First-principles data

tetragonal CrPd$_2$Ni (I$\bar{4}$m2) was studied in TASK, where its density of states within about 0.4 eV of the Fermi level equals 1.060 states/eV per atom, its spin polarisation near the Fermi level equals -25.95 % and its largest spin moment on one atom equals 3.622 μB.
trigonal SrLaPt$_2$P$_2$ (P$\bar{3}$m1) (+1% biaxial strain in the (0001) plane) was studied in HSE06 hybrid DFT, where its density of states within about 0.2 eV of the Fermi level equals 0.154 states/eV per atom.
cubic CrNbZn$_4$ (F$\bar{4}$3m) was studied in PET-OMat-S (machine-learned potential), where its formation energy equals 0.0 eV per atom.
Pt2PdFe9 (P4/mmm) (-1.5% uniaxial strain along [001], other dimensions held) was studied in GGA-PBEsol, where its density of states within about 0.4 eV of the Fermi level equals 1.218 states/eV per atom, its spin polarisation near the Fermi level equals -31.54 % and its largest spin moment on one atom equals 2.640 μB.
Within SCAN, K3AsP2 (C2/c) (remark: doubtful) is found to have a hole mass (harmonic mean over directions) of 2.313 m_e.
wurtzite tin carbide (P6$_3$mc) was studied in TM, where its theoretical smallest direct gap equals 0.929 eV.
Within GGA-PBEsol, C24H14N2O2Se2 (P21/c) is found to have a theoretical band gap of 0.9 eV.
Pt4In3Tl (Fmmm) was studied in r2SCAN meta-GGA, where its theoretical band gap equals 0.0 eV.
Within GGA-PBEsol, NaO2Br (C2/c) (on the lattice of NaO2Cl) is found to have a theoretical smallest direct gap of 1.391 eV.
Ti2SnHfS8 (P3m1) was studied in HSE06 hybrid DFT, where its theoretical smallest direct gap equals 1.313 eV and its hole mass (harmonic mean over directions) equals 0.982 m_e.
trigonal BaMnZnF$_6$ (P312) was studied in B3LYP, where its largest spin moment on one atom equals 4.617 μB.
monoclinic Pd$_3$Ni$_2$ (C2/c) (spins ferromagnetic) was studied in HSE06 hybrid DFT, where its theoretical band gap equals 0.0 eV.